Calculated properties

amorphous InGaZnO_x (In/Ga/Zn molar ratio 3/1/2), O atom (bonded to 1 Ga and 3 Zn; 3.06 Å from the defect) at an O vacancy (charge 0; the missing O was bonded to 1 In, 1 Ga and 2 Zn; nearest metals Ga at 1.7 Å, In at 1.9 Å, Zn at 2.4 Å, Zn at 2.9 Å and Zn at 2.9 Å)
functional: r²SCAN
remark: not checked against measurements; a learned potential made the glass; includes a lasting rearrangement of the glass; with the core hole its sign may differ
O 1s XPS binding energy shift (initial-state approximation) referenced to the mean of all O sites in the defect-free film: 0.32 eV
O 1s BE shift (initial state only, same atom, defective minus pristine): -0.07 eV

Mo(C6H6)2 adsorbed on Mo/N-terminated β-Mo2N(001)
functional: rev-vdW-DF2
remark: this method missed its lab check
adsorption energy E_ads (negative = bound): -1.70 eV
E_form (ref. Mo(s), CH4(g), H2(g)): 12.52 eV

amorphous HfO2 surface bearing 6.7 OH groups per nm², (cyclopentadienyl)tris(dimethylamido)hafnium adsorbed on a full inhibitor layer of 3-hexyne (bound by hexyne + H* → C6H11*; 2.5 per nm²), less one molecule per cell,, in-plane cell area 1.19 nm²
functional: transition-state theory on optB88-vdW//r2SCAN+rVV10
remark: not checked against measurements; one patch of a glass that a learned potential made; with estimated vibrations
Arrhenius activation energy Ea,des for desorption of the intact molecule, T = 250 °C: 1.29 eV
log10 of the molecular desorption rate constant in s⁻¹ at 150 °C: 3.7
log10 of the molecular desorption rate constant in s⁻¹ at 250 °C: 6.7
log10 of the molecular desorption rate constant in s⁻¹ at 350 °C: 8.6

elementary step Ti(CH3)* + * → Ti(CH2)* + H* on Al3Ti(110) with Al termination
functional: r2SCAN+rVV10//rev-vdW-DF2
remark: this method puts whole depositions too far uphill; the program warned about an electronic state
ΔE of reaction with adsorbates at infinite separation: 0.23 eV

LaPd2In (P63/mmc), r2SCAN structure
functional: PBEsol
ballistic conductance per unit area across the (0001) plane: 0.363 ×10¹⁵ S/m²
ballistic conductance per unit area across the (10-10) plane: 0.588 ×10¹⁵ S/m²
ballistic conductance per unit area across the (11-20) plane: 0.577 ×10¹⁵ S/m²
ballistic conductance per unit area across the (10-11) plane: 0.563 ×10¹⁵ S/m²

Cu (Fm-3m), pure shear stress on the (001) plane in the [100] direction
functional: RPBE
remark: not checked against measurements
γ_eng at τ_peak: 11.3 %

the gas-phase oxidative addition Ni(CO)3 + Si2H6 → Ni(SiH3)2(CO)3
functional: ωB97X-D3(BJ)
remark: the bond is only partly broken in the product
distance between the formerly bonded Si atoms in the product: 2.67 Å
MBO of the cleaved Si–Si bond in the product: 0.46
length of the newly formed Ni–Si bond in the product: 2.31 Å
Hirshfeld partial charge on Ni in the reaction product: -0.10 e

aqueous [TiOCl3(H2O)2]⁻, octahedral, singlet
functional: B3LYP-D4/C-PCM with 12 explicit outer waters
average Ti–Cl bond length: 2.416 Å
mean bond length ⟨Ti–O_oxo⟩: 1.647 Å
mean Ti–O(H2O) bond length: 2.355 Å
number of H-bonds donated to outer-shell waters: 4
number of hydrogen bonds accepted from outer-sphere water molecules: 9

C49 ZrSi2
functional: r2SCAN with spin–orbit coupling
remark: not checked against measurements
ballistic conductance per unit area across the (111) plane: 0.340 ×10¹⁵ S/m²
orientation-averaged ballistic conductance per unit area: 0.310 ×10¹⁵ S/m²

the gas-phase dissociative ionization e⁻ + CHF2OCH3 → CHF2O⁺ (rearranged) + CH3 + 2 e⁻, parent molecule: difluoromethyl methyl ether
functional: B2GP-PLYP-D3(BJ)//ωB97X-D3(BJ)
remark: this method's mean absolute error is over its lab check's limit
thermochemical reaction threshold ΔE(0 K): 11.19 eV

a free-standing (100) film of 6 cation layers cut from polar orthorhombic (Pca21) ZrO2, polar axis c, with 2 NH3 taken up on each face per 26 Å² cell
functional: one-shot HSE06 on r2SCAN+rVV10 orbitals and geometries
remark: this method missed its lab check; sensitive to the arrangement of H; the k-mesh can miss a band edge
ionization energy from the bulk VBM averaged over both surfaces: 5.06 eV

gaseous Rh(CO), name: carbonylrhodium
functional: ωB97M-V//ωB97X-D3(BJ)
contribution of rhodium 4d atomic orbitals to the molecular orbital that loses an electron on vertical ionization: 62 %
contribution of rhodium 5s atomic orbitals to the molecular orbital that loses an electron on vertical ionization: 26 %
contribution of carbon 2s atomic orbitals to the molecular orbital that loses an electron on vertical ionization: 5 %
rms radius of the hole orbital for vertical ionization: 1.4 Å

W (110), bare, thiophene adsorbed, in-plane cell area 1.13 nm²
functional: rev-vdW-DF2//r2SCAN+rVV10
remark: this method missed its lab check on desorption
molecular E_ads, negative for exothermic adsorption: -2.73 eV

gas-phase dissociative ionization e⁻ + PCl2(OEt) → PCl(OEt)⁺ + Cl + 2 e⁻
functional: PBE0-D3(BJ)//ωB97X-D3(BJ)
remark: not checked against measurements
thermochemical reaction threshold ΔE(0 K): 10.99 eV

OH-terminated α-cristobalite SiO2(101) bearing 4.9 single Si–OH groups per square nanometer, C atom (in C8H12HfNO2; bonded to H and 2 O) of the adsorbed product of the step O-Hf(C5H5)(NMe2)2* + HCOOH → O-Hf(C5H5)(NMe2)(O2CH)* + HNMe2 (earlier: HfCp(NMe2)3 binds at O-H and loses NMe2 as HNMe2), 0.61 nm⁻² coverage
functional: r2SCAN ΔSCF on r2SCAN+rVV10 geometries
remark: not checked against measurements; the product may have lower forms; less sure, as electrons probably drifted into a level that the hole pulls down
C 1s core-level shift relative to C bonded to H and 2 O in gas-phase HCOOH: -1.41 eV
final-state (screening) part of the C 1s shift (relative to C bonded to H and 2 O in gaseous HCOOH): -1.89 eV

O2 adsorbed on the O-precovered (12.1 nm⁻²), Si-terminated (112) surface of tetragonal MoSi2, slab cell with a surface area of 1.24 nm²
functional: optB88-vdW//rev-vdW-DF2
remark: the same calculation in rev-vdW-DF2 missed its lab check on clean surfaces; the surface itself rearranges; it may split as it lands; the layer has a lower arrangement that the search missed; may include a further rebuilding of the surface
adsorption energy E_ads (negative = bound): -3.19 eV